transition-state theory on PBEsol with r2SCAN+rVV10's prefactor predicts that a single Sb adatom at an A step (with a square microfacet) of Au(111) (remark: the same calculation in r2SCAN+rVV10 missed its lab check on barriers; the prefactor is assumed, and may be tenfold off; only a scale, as the barrier is under 3 kT) has a rate per path of descending the step by exchange (100 °C) of 1.9e+11 s⁻¹, a rate per path of descending the step by exchange (250 °C) of 3.9e+11 s⁻¹ and a rate per path of descending the step by exchange (400 °C) of 5.9e+11 s⁻¹.